First-principles data

## SrCoNi2 (R-3m), (11-20) face, t_film = 8.0 Å
DFT-PBEsol results
work function: 3.58 eV

## RhBi4 (P4/nbm), (110) face, t_film = 19.9 Å
DFT-PBEsol results
work function: 3.98 eV

## VMo (Fd-3m), (110) face, t_film = 17.2 Å
DFT (LDA) results
work function: 4.89 eV

## Ba3SnCl2, (010) film, thickness t ≈ 10 Å (ordered-cell indices), Pb substitution at the outermost Ba sites
v2-sregTM results
work function: 4.19 eV